Task: estimate the r2SCAN meta-GGA result for an O atom (bonded to 1 In and 2 Ga; 3.20 Å from the defect) at an O vacancy (charge 0; the missing O was bonded to 2 Ga and 2 Zn; nearest metals Ga at 1.5 Å, Zn at 1.8 Å, Zn at 1.9 Å, Ga at 2.4 Å and Zn at 3.5 Å) in amorphous InGaZnO4 (cooled at 3 K/ps) (remark: such values missed their lab check; a learned potential made the glass).
Answer: C_Q(¹⁷O) 4.88 MHz and ηQ 0.76

Q: What does r2SCAN meta-GGA give for an O atom (bonded to 3 In and 1 Zn at 1.96 to 2.25 Å) in amorphous In-Ga-Zn-O (In:Ga:Zn = 2:1:1) (defect-free, quenched sample 1) (remark: such values missed their lab check; a learned potential made the glass)?
A: The C_Q(¹⁷O) is 2.44 MHz and the ηQ is 0.58.

Q: What does HSE06 on r²SCAN geometries give for an O atom (bonded to 1 In, 1 Ga and 1 Zn; 3.40 Å from the defect) at interstitial H (charge -1; as a hydroxyl; nearest metals Zn at 2.4 Å, Zn at 2.5 Å, Ga at 2.5 Å, Zn at 2.8 Å and In at 3.1 Å) in amorphous In-Ga-Zn-O (In:Ga:Zn = 1:3:2) (remark: such values missed their lab check; a learned potential made the glass; metals trap two of the electrons, and in HSE06 such forms are almost never as stable as charge +1; includes a lasting rearrangement of the glass)?
A: The C_Q(¹⁷O) is 5.75 MHz.

Q: What does LAK on r²SCAN geometries give for an O atom (neighbours Ga at 1.86 Å (which has 5 O), Zn at 1.91 Å (4 O), In at 2.06 Å (5 O); 2.53 Å from the defect) at an O vacancy (charge +2; the missing O was bonded to 1 In and 2 Ga; nearest metals In at 1.8 Å, Ga at 1.9 Å, Ga at 2.2 Å, Ga at 3.5 Å and Zn at 3.7 Å) in amorphous In-Ga-Zn oxide (In:Ga:Zn = 1:2:1) (remark: such values missed their lab check; a learned potential made the glass; includes a lasting rearrangement of the glass)?
A: The C_Q(¹⁷O) is 4.99 MHz and the ηQ is 0.52.